(O2)_i in a-InZnO (In:Zn = 1:1), at a site beside a void where it rests at charge 0 as a triplet O2 molecule, with O bonded to In at 2.60 Å, and O bonded to Zn at 2.29 Å, Zn at 2.40 Å | DFT (r2SCAN) (remark: a learned potential made the glass; not checked against measurements, and a related check on crystals missed; one site in one model; in a larger cell the conduction band may take its electrons) | (0/2-) thermodynamic transition level below the conduction band edge 0.12 eV
clean (010)-oriented NiSi surface (Pnma convention, b shorter than a and c), C atom (bonded to 3 H and C; 3.6 Å above the adsorbate-free surface's top heavy atom) of intact adsorbed AlEt3, adsorbed at an areal density of 0.89/nm² | PBEsol ΔSCF on r2SCAN+rVV10 geometries (remark: not checked against measurements; the thin slab distorts; the surface is metastable, as it has a lower form; at best metastable, as a reacted form is lower) | core-level C 1s binding-energy shift (relative to C bonded to 3 H and C in gaseous AlEt3, after adding the adsorbate-free surface's work function) -1.43 eV